{"formula": "bare W(110)", "case": "reaction [C2H3O2]* + MoOF4 → F* + [C2H3O2]MoOF3* at a full inhibitor layer of acetic acid (bound by AcOH → C2H3O2* + ½ H2; 7.4 per nm²), 1.48 nm² cell", "xc": "r2SCAN+rVV10", "remark": "not checked against measurements", "E(adsorbed products) − E(separated reactants) [eV]": -0.09}
{"formula": "Langmuir–Hinshelwood step Al(CH₃)₂* + MoCl₄* → Al(CH₃)₂Cl* + MoCl₃* on Mo(110)", "xc": "r2SCAN+rVV10//rev-vdW-DF2", "remark": "this method puts whole depositions too far uphill", "reaction energy at infinite separation of the adsorbed species [eV]": 0.66}
{"formula": "β-phase Si₃N₄(0001) at coverages of 6.0 NH₂ nm⁻² and 6.0 NH nm⁻²", "case": "reaction N-SiH2I* + H → N-SiHI* + H2 (hydrogen abstraction by a radical; following N-H* + SiH2I2 → N-SiH2I* + HI; the grafted Si is bonded to one NH of the surface), 1.50 nm² cell", "xc": "HSE06-D3(BJ)//r2SCAN+rVV10 with a ωB97M-V cluster correction", "remark": "not checked against measurements", "energy of the separated products relative to the separated reactants [eV]": -0.61, "reaction energy ΔE from non-interacting reactants to adsorbed products, desorption not included [eV]": -0.69, "volatile by-product desorption energy [eV]": 0.07}
{"formula": "SiH₃CH₃* → SiH₂CH₃* + H* on the Si-terminated tetragonal MoSi₂(112) surface", "xc": "optB88-vdW//rev-vdW-DF2", "remark": "not checked against measurements", "reaction energy at infinite separation of the adsorbed species [eV]": -1.06}
{"formula": "clean (111) surface of copper", "case": "reaction HfCp(NMe2)3 → C11H22HfN3* + H* (by C-H scission; HfCp(NMe2)3 = (cyclopentadienyl)tris(dimethylamido)hafnium) at a full inhibitor layer of trichloro(propyl)silane (bound by Si(nPr)Cl3 → SiC3H7Cl2* + Cl*; 2.0 per nm²), 1.48 nm² cell", "xc": "rev-vdW-DF2//r2SCAN+rVV10", "remark": "not checked against measurements; a product has no bond to the surface, and might desorb; the inhibitors move aside, over an unknown barrier", "E(adsorbed products) − E(separated reactants) [eV]": -0.36}
{"formula": "Na₂Si₂O₅ (amorphous)", "case": "reaction Si-O + H2O → Si-OH + H-O of one molecule with one Si-O bond, at one 1.57 Å bond picked for a low transition state, with the attacked Si bonded to 4 O, and the leaving O to 1 Si and 3 Na at angles of 119°, 119° and 120° to the bond", "xc": "rev-vdW-DF2 on r2SCAN+rVV10 geometries", "remark": "the same calculation in r2SCAN+rVV10 missed its lab check on reaction energies; a learned potential made the glass; other bonds change too; the search is unsure in glasses with a metal; the attacked bond doesn't fully break", "reaction energy relative to the gas-phase molecule and the pristine glass (negative = exothermic) [eV]": -0.23}
{"formula": "decomposition of chemisorbed or physisorbed CH₃CH(CH₃)NHCCH to surface-bound CH₃CH(CH₃)NCCH and H on Co/Si-terminated CoSi(100)", "xc": "rev-vdW-DF2", "remark": "not checked against measurements", "reaction energy at infinite separation of the adsorbed species [eV]": 0.03}
{"formula": "C2* decomposition to 2 C* over CoAl(110) with mixed Al–Co termination", "xc": "RPBE//rev-vdW-DF2", "remark": "not checked against measurements; the program warned about an electronic state", "reaction energy at infinite separation of the adsorbed species [eV]": -0.10}
{"formula": "dissociation of adsorbed SiH₂Cl₂ into SiH₂Cl* and Cl* on Si-terminated CoSi₂(111)", "xc": "r2SCAN+rVV10//rev-vdW-DF2", "remark": "not checked against measurements", "reaction energy at infinite separation of the adsorbed species [eV]": -0.97}
{"formula": "bare Ru(0001)", "case": "etch step CCl4(g) → CCl3 (on 2 Ru) + Cl (on 3 Ru), where the CCl3 is held only through its Cl, with no bond from its C to the surface (CCl4 breaking its C-Cl bond), 1.01 nm² cell", "xc": "RPBE//r2SCAN+rVV10", "remark": "not checked against measurements; a far lower form of the product probably exists", "reaction energy referenced to the separated reactants [eV]": -0.83}
{"formula": "WO₂I₂* → WO₂I* + I* on the Si-terminated tetragonal WSi₂(112) surface", "xc": "optB88-vdW//rev-vdW-DF2", "remark": "this method puts whole depositions too far uphill; the surface itself rearranges", "reaction energy at infinite separation of the adsorbed species [eV]": -0.86}
{"formula": "the reaction SiI2* → SiI* + I* on Si-terminated TaSi2(10-12)", "xc": "RPBE//rev-vdW-DF2", "remark": "not checked against measurements; the surface itself rearranges", "reaction energy at infinite separation of the adsorbed species [eV]": -0.74}
{"formula": "Si(100)-(2×1), with one H on each dimer atom", "case": "reaction Si-H* + B2H6 → Si-B2H5* + H2 (ligand exchange on a hydrogen-ended surface), 1.18 nm² cell", "xc": "ωB97M-V//r2SCAN+rVV10 with a CCSD(T) cluster correction", "remark": "not checked against measurements; other bonds change too", "overall reaction energy, from separated reactants to separated products [eV]": -0.01, "product-complex energy relative to the separated reactants (products adsorbed, not yet desorbed) [eV]": -0.07, "energy of desorption of the gaseous product [eV]": 0.05}
{"formula": "the reaction SiHF2* → SiHF* + F* on Si-terminated Mo3Si(110)", "xc": "RPBE//rev-vdW-DF2", "remark": "not checked against measurements", "reaction energy at infinite separation of the adsorbed species [eV]": 0.22}
{"formula": "amorphous Al2O3 with 7.2 OH per nm²", "case": "reaction Mo(CO)6 → Mo(CO)5* + CO at a full inhibitor layer of acetic acid (bound by AcOH + OH* → C2H3O2* + H2O; 5.4 per nm²), 1.11 nm² cell", "xc": "ωB97M-V//r2SCAN+rVV10", "remark": "not checked against measurements; a surface atom is drawn up, over an unknown barrier; one patch of a glass that a learned potential made; the reference layer relaxed to a lower form; the slab has a lower form", "E(adsorbed products) − E(separated reactants) [eV]": 0.98, "energy of the separated products relative to the separated reactants [eV]": 1.17}
{"formula": "elementary step Rh(acac)2* + O* → Rh(CH₃C(O)CHC(CH₂)O)(acac)* + OH* over Rh(211)", "case": "acac: acetylacetonate", "xc": "RPBE//rev-vdW-DF2", "remark": "this method puts whole depositions too far uphill", "reaction energy at infinite separation of the adsorbed species [eV]": -0.29}
{"formula": "a-HfO₂ with a surface OH coverage of 6.7 per nm²", "case": "reaction O-H* + HfCp2Cl2 → O-Hf(C5H5)2Cl* + HCl (HfCp2Cl2 = dichlorobis(cyclopentadienyl)hafnium) at a full inhibitor layer of bis(dimethylamino)dimethylsilane (bound by SiMe2(NMe2)2 + H* → SiC4H12N* + C2H7N; 1.7 per nm²), less one molecule per cell,, 1.19 nm² cell", "xc": "ωB97M-V//r2SCAN+rVV10", "remark": "not checked against measurements; one patch of a glass that a learned potential made", "energy of the separated products relative to the separated reactants [eV]": -0.14}
{"formula": "reaction Ti(N(CH3)2)CpN* → TiCpN* + N(CH3)2* on N/Ti-terminated TiN(100)", "xc": "RPBE//rev-vdW-DF2", "remark": "this method puts whole depositions too far uphill", "reaction energy at infinite separation of the adsorbed species [eV]": 0.89}
{"formula": "Al(CH₃)I* dissociation to AlI* + CH₃* on Al₃Ta(110)-Al", "xc": "optB88-vdW//rev-vdW-DF2", "remark": "this method puts whole depositions too far uphill; the surface itself rearranges", "reaction energy at infinite separation of the adsorbed species [eV]": 0.55}
{"formula": "Cl-terminated Si₀.₅Ge₀.₅(100)-(2×1) surface with one Cl per dimer atom", "case": "etch step (*Si)SiCl3 → *SiCl + SiCl2(g) (SiCl2 leaving; once the site has reacted with 2 HCl), 1.22 nm² cell", "xc": "rev-vdW-DF2//r2SCAN+rVV10", "remark": "not checked against measurements; includes the strain of a crowded layer; one random arrangement of the alloy", "ΔEr for forming the adsorbed products, before they desorb [eV]": 0.81}
{"formula": "the reaction Ir(CH2CHCH2)(CH2CHCH)* → Ir(CH2CHCH2)* + CH2CHCH* on Ir(111)", "xc": "rev-vdW-DF2", "remark": "this method puts whole depositions too far uphill", "reaction energy at infinite separation of the adsorbed species [eV]": 0.07}
{"formula": "the reaction AlCpI2* → AlI2* + (Cp)* on Al-terminated Al3Ti(110)", "xc": "RPBE//rev-vdW-DF2", "remark": "this method puts whole depositions too far uphill", "reaction energy at infinite separation of the adsorbed species [eV]": -0.09}
{"formula": "amorphous SiCN:H with a hydrogen content of 39 at.% (simulation cell Si₃₆N₂₂C₂₈H₅₄)", "case": "reaction Si-N + CH3OH → Si-OCH3 + H-N of one molecule with one Si-N bond, at one 1.77 Å bond picked as typical, with the attacked Si bonded to 1 N and 3 C, and the leaving N to 3 Si at angles of 113° and 119° to the bond", "xc": "rev-vdW-DF2 on r2SCAN+rVV10 geometries", "remark": "the same calculation in r2SCAN+rVV10 missed its lab check on reaction energies; the glass is a bond-switching model", "reaction energy relative to the gas-phase molecule and the pristine glass (negative = exothermic) [eV]": 0.50}
{"formula": "pristine RuAl(110) surface", "case": "etch step CCl4(g) → CCl3 (on 1 Ru) + Cl (on 1 Ru), where the CCl3 is held only through its Cl, with no bond from its C to the surface (CCl4 breaking its C-Cl bond), 1.00 nm² cell", "xc": "r2SCAN+rVV10", "remark": "not checked against measurements; a far lower form of the product probably exists; its electronic state is in doubt; r2SCAN+rVV10's magnetism here may be an artefact; the product is barely a minimum", "reaction energy referenced to the separated reactants [eV]": -1.30}